Calculated properties

## BaTi6Tc4Bi2 (P4/mmm)
r²SCAN results
ΔH_f: -0.6 eV per atom

## Sr₄HfV₃O₁₂ (Pnnm, no. 58)
r2SCAN+U results
ΔH_f: -3.1 eV per atom

## Y₂Re₃Ir (R3̄m, no. 166)
r²SCAN results
ΔH_f: -0.4 eV per atom

## Sc₂Te₃ (scandium(III) telluride) (P2/m, no. 10)
r2SCAN+rVV10 results
ΔH_f: -1.4 eV per atom

## KNa2Cu2AgP2 (P2/c)
r²SCAN results
ΔH_f: -0.4 eV per atom

## K2ThTi2O7 (Cmc21)
r²SCAN results
ΔH_f: -3.2 eV per atom

## HfZr₄N (C2/c, no. 15)
r²SCAN results
ΔH_f: -0.7 eV per atom

## MgSb₂O₅ (P1̄, no. 2)
r²SCAN results
ΔH_f: -1.7 eV per atom

## K₂Ta₃S₆ (P6₃/mcm, no. 193)
r²SCAN results
ΔH_f: -1.4 eV per atom

## Pr₂Ni₂I (P6₃/mmc, no. 194)
r²SCAN results
ΔH_f: -0.7 eV per atom

## Cs3BiS4 (Pnma)
r2SCAN+rVV10 results
ΔH_f: -1.0 eV per atom

## Cu2GeTe3 (Cc)
r2SCAN+rVV10 results
ΔH_f: -0.1 eV per atom
observed: Cu2GeTe3 (phase not stated): formation enthalpy = -92 kJ/mol (298 K, EMF)

## Zr₅Sn₄O₁₅ (P1̄, no. 2)
r²SCAN results
ΔH_f: -2.9 eV per atom

## HfTiTaC2N (P63mc)
r²SCAN results
ΔH_f: -1.3 eV per atom

## CuAl₂Hf₂N₅ (R3̄m, no. 166)
r²SCAN results
ΔH_f: -1.5 eV per atom

## YPaO₄ (R3̄m, no. 166)
r²SCAN results
ΔH_f: -3.9 eV per atom